- gaseous MnMe(CO), name: carbonyl(methyl)manganese: ωB97M-V//ωB97X-D3(BJ) (remark: a structure keeps a stray imaginary mode; spin-contaminated) change in the anion's energy on relaxing from the neutral's geometry -0.02 eV
- gaseous LaF2, name: lanthanum difluoride: ωB97M-V//ωB97X-D3(BJ) (remark: the ion may have a lower form) change in the anion's energy on relaxing from the neutral's geometry 0.03 eV
- gaseous SeO2Cl, name: chlorodioxoselenium: ωB97M-V//ωB97X-D3(BJ) change in the anion's energy on relaxing from the neutral's geometry -0.55 eV
- gaseous GeCl2(NEtMe), name: dichloro(ethylmethylamido)germanium: ωB97M-V//ωB97X-D3(BJ) change in the anion's energy on relaxing from the neutral's geometry -0.89 eV
- gaseous IrBr, name: iridium monobromide: ωB97M-V//ωB97X-D3(BJ) (remark: a ground state's spin is unsure) change in the anion's energy on relaxing from the neutral's geometry -0.16 eV
- gaseous CoF3, name: cobalt trifluoride: ωB97M-V//ωB97X-D3(BJ) change in the anion's energy on relaxing from the neutral's geometry -0.48 eV
- gaseous Ru(allyl)Br, name: (allyl)bromoruthenium: ωB97M-V//ωB97X-D3(BJ) change in the anion's energy on relaxing from the neutral's geometry -0.09 eV
- gaseous ReI5, name: rhenium pentaiodide: ωB97M-V//ωB97X-D3(BJ) change in the anion's energy on relaxing from the neutral's geometry -0.70 eV
- gaseous RuBr2, name: ruthenium dibromide: ωB97M-V//ωB97X-D3(BJ) change in the anion's energy on relaxing from the neutral's geometry -0.08 eV
- gaseous SnCl2(NEtMe), name: dichloro(ethylmethylamido)tin: ωB97M-V//ωB97X-D3(BJ) change in the anion's energy on relaxing from the neutral's geometry -0.58 eV
- gaseous FeO2, name: iron dioxide: ωB97M-V//ωB97X-D3(BJ) (remark: a ground state's spin is unsure) change in the anion's energy on relaxing from the neutral's geometry -0.30 eV